{"compound": "Au1 Cu5", "space_group": "Cm, #8", "method": "r²SCAN", "remark": "metallic, and in good metals electrons carry most of the heat", "bulk-to-shear modulus ratio": 3.56, "longitudinal wave speed cL [km s⁻¹]": 4.38, "S-wave velocity VS [km s⁻¹]": 1.98, "Debye velocity [km s⁻¹]": 2.23, "T_Debye [K]": 285, "κL,min [W m-1 K-1]": 0.86}